Calculated properties

Compound, Symmetry, Theory, Result
PAt₃O₄, "Pbcn, no. 60", r2SCAN+rVV10, net magnetic moment 0.0 μB per atom
FeIn4Si5, C2/m, r2SCAN, volume 21 Å³ per atom
BeGa2Te2, Cm, r2SCAN+rVV10, formation energy -0.3 eV per atom
AlGaBN₃, "Cc, no. 9", r2SCAN, volume 9 Å³ per atom
AgCaO₂, "C2/m, no. 12", r2SCAN, volume 14 Å³ per atom
BaCoN, Pnma, r2SCAN, formation energy -0.5 eV per atom
TiO₂, "P6₃/mmc, no. 194", r2SCAN+rVV10, net magnetic moment 0.0 μB per atom
MnThAsN, "P4/nmm, no. 129", r2SCAN, formation energy -1.4 eV per atom
Cs3PdO2, P42/mnm, r2SCAN, formation energy -1.0 eV per atom
ScCuO₃, "R3c, no. 161", r2SCAN+U, net magnetic moment 0.0 μB per atom
Co₄Fe₈Ba₃K₃As₁₂, "Cmmm, no. 65", r2SCAN, net magnetic moment 0.0 μB per atom
Hf₃Sc₂Be₃O₁₂, "Ia3̄d, no. 230", r2SCAN, density 7.14 g/cm³; cohesive energy 7.07 eV/atom